| crystal | system | functional | remark | result |
|---|---|---|---|---|
| reaction Ru(cymene)(chd)* → Ru(cyclo[C(CH(CH3)2)CHCHC(CH2)CHCH])(chd)* + H* on Ru(0001) precovered with 3.8 NH per nm² | 1.59 nm² cell, chd: 1,3-cyclohexadiene, cymene: p-cymene | harmonic transition-state theory on RPBE//rev-vdW-DF2 | may be too fast, as any rise to the separated fragments isn't counted; the reactant is unbound in this method, so this means little | log10 of the forward rate constant in s⁻¹ at 200 °C -5.2; log10 of the forward rate constant in s⁻¹ at 300 °C -2.1; log10 of the forward rate constant in s⁻¹ at 400 °C 0.1 |
| the reaction SiF2* → SiF* + F* on Mo(111) | - | harmonic transition-state theory on rev-vdW-DF2 | this method missed its lab check on barriers | log10 of the forward rate constant in s⁻¹ at 200 °C 10.5; log10 of the forward rate constant in s⁻¹ at 300 °C 10.9; log10 of the forward rate constant in s⁻¹ at 400 °C 11.2; log₁₀(k_−1/s⁻¹), reverse step, per site with θ = 1 for each reacting adsorbate, T = 300 °C 7.3; reactive sticking coefficient at 300 °C (log10) 0.0 |
| the reaction Rh(cod)(Cp)* → Rh(Cp)* + cod* on Rh(111) | cod: 1,5-cyclooctadiene | harmonic transition-state theory on RPBE//rev-vdW-DF2 | DFT didn't follow the whole path; the reactant is unbound in this method, so this means little | log10 of the forward rate constant in s⁻¹ at 200 °C -6.8; log10 of the forward rate constant in s⁻¹ at 300 °C -3.2; log10 of the forward rate constant in s⁻¹ at 400 °C -0.7 |
| the reaction CH3N(CH3)CH2C(CH3)O* → CH3N(CH3)CHC(CH3)O* + H* on Ni-terminated δ-Ni2Si(100) (axes b < a < c) | - | harmonic transition-state theory on RPBE//rev-vdW-DF2 | - | log10 of the forward rate constant in s⁻¹ at 200 °C 6.2; log10 of the forward rate constant in s⁻¹ at 300 °C 7.6; log10 of the forward rate constant in s⁻¹ at 400 °C 8.6; log₁₀(k_−1/s⁻¹), reverse step, per site with θ = 1 for each reacting adsorbate, T = 300 °C 8.2; reactive sticking coefficient at 300 °C (log10) -8.4 |